ordered GeZr0.5Ti0.5O3 (Fm-3m) by r²SCAN -> E_f -2.17 eV per atom
ordered Hf0.5Zr0.5AsBr, two-dimensional (2D) nanosheet by PET-MAD-S 1.6 (machine-learned potential) -> E_f -1.00 eV per atom
LiMnBi2 (P4/nmm) by PET-OMat-S (machine-learned potential) (remark: not the ground state) -> E_f 0.06 eV per atom
Y2AlAs3 (P-6m2) by PBEsol -> E_f -0.93 eV per atom
ordered SnSe0.2Te0.8 (I4/mmm) by PET-OMAD-S (machine-learned potential) -> E_f -0.31 eV per atom
BaNbMnAs2 (I-4m2) by MS2 (remark: doubtful: it includes the strain energy of another functional's geometry) -> E_f -0.72 eV per atom
ordered In0.5Ga0.5Sb (P3m1) by MACE-MPA-0 (machine-learned potential) -> E_f -0.12 eV per atom
C49 hafnium disilicide by SCAN (remark: doubtful: it includes the strain energy of another functional's geometry) -> E_f -0.53 eV per atom
Mg2HgSe2S (Cmc21) by PET-OMAD-S (machine-learned potential) -> E_f -0.90 eV per atom
ZrPt3Si3Ge (Pm) by PET-OMAD-S (machine-learned potential) -> E_f -0.63 eV per atom
defect chalcopyrite HgIn2Te4 (I-4) by PBEsol -> E_f -0.25 eV per atom
W3TiSe5Te3 (P3m1) by PET-OMat-S (machine-learned potential) (remark: doubtful: it includes the strain energy of another functional's geometry) -> E_f -0.46 eV per atom